DFT results

DFT (LDA) run on NaLiTe (space group Pnma), (100) surface, 11.4 Å film finished: ionization energy = 5.56 eV
DFT-PBEsol run on BeS2Zn, slab cut parallel to the (11-20) plane, t_film ≈ 7 Å, surface ∥ parent {110}_cubic, outermost S → O finished: ionization energy = 5.98 eV
r2SCAN+D3(BJ) run on CaTiF6 (space group Fm-3m), (001) surface, 12.3 Å film finished: ionization energy = 9.70 eV
HISS run on (100) AlMg2NaS4 surface (space group I-42m, no. 121), 9.0 Å thick film finished: ionization energy = 7.03 eV